{"compound": "alpha-Al2O3", "space_group": "R-3c", "system": "Pb on Al's site, charge 0, spin 1/2, about C3 symmetry, nucleus: Al with 6 O at 1.88 to 1.96 Å, 2.96 Å from the atom with the most spin", "method": "HSE06", "remark": "the isotropic part lacks core polarization", "principal ²⁷Al hyperfine value (smallest in size) [MHz]": -1.97, "principal ²⁷Al hyperfine value (middle in size) [MHz]": -3.10, "principal ²⁷Al hyperfine value (largest in size) [MHz]": -3.10}